Simulation summary

Formula, Symmetry, System, Method, Remark, Result
α-Al₂O₃, R-3c, "Hf_{Al}–Si_{Al} complex, charge -1, spin 1/2, about C3 symmetry, nucleus: Al with 6 O at 1.85 to 1.98 Å, 4.69 Å from the atom with the most spin, mean of 3 alike", r2SCAN on HSE06 geometries, this charge is never the stable one, quadrupole coupling eQVzz/h of ²⁷Al 2.19 MHz; net spin on the atom (in its Voronoi cell) 0.002 electrons
amorphous Ga-Zn oxide (Ga:Zn = 2:1), -, metal atom (of those within 4 Å) whose 1s level changes most at an O vacancy (charge +2), HSE06 on r2SCAN geometries, such values missed their lab check; a learned potential made the glass; some sites include a lasting rearrangement of the glass, size of the quadrupole coupling C_Q of ⁷¹Ga (mean over 22 sites where that is Ga) 28.0 MHz; size of the quadrupole coupling C_Q of ⁷¹Ga (lowest of 22 sites where that is Ga) 13.9 MHz; size of the quadrupole coupling C_Q of ⁷¹Ga (highest of 22 sites where that is Ga) 59.5 MHz; scatter (1σ) of the size of the quadrupole coupling C_Q of ⁷¹Ga (over 22 sites where that is Ga) 11.1 MHz
Mo3Si, Pm-3n, "Fe migration by the vacancy mechanism, on Mo's site, paired with a vacancy of Mo, rich limits set by the pure elements or spontaneous vacancies, ignoring other compounds", PBEsol on r2SCAN geometries, the same calculation in r2SCAN missed its lab check; an upper bound; diffusion in real samples may be far faster, activation energy of diffusion with equilibrium vacancies (Mo-rich) 4.45 eV; activation energy of diffusion with equilibrium vacancies (Si-rich) 3.96 eV
"a single Sn adatom on Si(111), with one Cl on each top Si atom", -, -, transition-state theory on HSE06//r2SCAN+rVV10 with r2SCAN+rVV10's prefactor, "the same calculation in r2SCAN+rVV10 missed its lab check on barriers; the adatom is metastable, as it's lower once it enters or rearranges the surface; the program warned about an electronic state; may depend on the cell and k-mesh", rate per path of hopping in the easiest direction (25 °C) 7700 s⁻¹; rate per path of hopping in the easiest direction (100 °C) 410000 s⁻¹; rate per path of hopping in the easiest direction (250 °C) 3.9e+07 s⁻¹; rate per path of hopping in the easiest direction (400 °C) 4.8e+08 s⁻¹
"NH₂/NH-terminated β-Si₃N₄(0001) (6.0 NH₂/nm², 6.0 NH/nm²)", -, "etch step (*N)2(*NH)SiBr + HF(g) + H2O(g) → (*N)2SiBrF···*NH2 + H2O(g) (HF adding across the Si-N back bond (to *NH), with H2O as the proton's relay), 1.50 nm² supercell", HSE06-D3(BJ)//r2SCAN+rVV10 with a ωB97M-V cluster correction, r2SCAN+rVV10 missed its lab check on barriers; a proton is already shared or passed in the adsorbed state, activation barrier (from the adsorbed state) 1.88 eV
reaction Zr(N(CH3)2)4(g) + 7 AlH3(N(CH3)3)(g) → ZrAl3(s) + 4 AlH2(N(CH3)2)(g) + 7 N(CH3)3(g) + 13/2 H2(g), -, -, r2SCAN+rVV10//rev-vdW-DF2, "this method missed its lab check, putting depositions too far uphill", electronic reaction energy 2.32 eV; reaction free energy with each gas at 1 bar (200 °C) -3.82 eV; reaction free energy with each gas at 1 bar (300 °C) -4.99 eV; reaction free energy with each gas at 1 bar (400 °C) -6.16 eV
bare In₀.₅Ga₀.₅As(110) surface, -, "O atom (bonded to Ru, and to As and In of the surface) of intact adsorbed RuO4, adsorption density 0.69 nm⁻²", r2SCAN+rVV10, the alloy is an ordered stand-in; a bond of the surface opens, bond length O-Ru 1.94 Å; bond length O-As (to the surface) 1.90 Å; bond length O-In (to the surface) 2.32 Å; height above the adsorbate-free surface's top heavy atom 0.8 Å
the aqueous cleavage of the Si-H bond of SiH(SiH3)2-H (a cluster model of silicon) by water, -, "6 further explicit waters, in pure water, associative path", PBE0-D3(BJ)/SMD//B3LYP-D4, this method missed its lab check, "Gibbs energy of the reactant complex relative to the separated reactants (25 °C) 24.1 kJ/mol; Gibbs energy of the intermediate relative to the separated reactants (adduct, 25 °C) 95.9 kJ/mol; Gibbs energy of the second transition state relative to the separated reactants (Si-H breaks and 2 H transfers, 25 °C) 99.5 kJ/mol; Gibbs energy of the product complex relative to the separated reactants (25 °C) -19.1 kJ/mol"